With DD-RSH-CAM, we obtain for Ca2GeO4 (space group No. 139) (at 16 GPa) a theoretical energy gap of 7.76 eV.

With evGW0@r2SCAN, we obtain for ZrPtS4 (space group No. 10) (-0.5% uniaxial strain along [001]) a theoretical energy gap of 1.69 eV.

Calculations on Cd5SSeTe3 (space group No. 160) (R3m order with 29% unlike pairs) with HSE06 yield a theoretical energy gap of 1.02 eV.

Calculations on RhPt5Ni4 (space group No. 123) with SOGGA yield a theoretical energy gap of 0.00 eV.

With GGA-PBEsol, we obtain for Ti5ZnGa2 (space group No. 139) a theoretical energy gap of 0.00 eV.

Calculations on ZrPt2Se5Te (space group No. 8) with r2SCANh yield a theoretical energy gap of 1.00 eV.

With rVV10, we obtain for C4H5N3O5 (space group No. 2) (-2.4% biaxial strain in the (001) plane) a theoretical energy gap of 2.43 eV.

Calculations on SrPdSi2 (space group Cmcm) with HSE06 yield a theoretical energy gap of 0.00 eV.

Calculations on YRuZn4 (space group F-43m) with PBEsol+DMFT yield a theoretical energy gap of 0.00 eV.

With revM06, we obtain for Cu2ZnSnS4 (space group No. 82) (-1.2% uniaxial strain along [110]) a theoretical energy gap of 3.21 eV.

With GGA-PBEsol, we obtain for Ta2RuCo3Ni2 (space group No. 65) a theoretical energy gap of 0.00 eV.

Calculations on RuO4 (space group No. 15) (-0.75% uniaxial strain along [100]) with GLLB-SC yield a theoretical energy gap of 3.81 eV.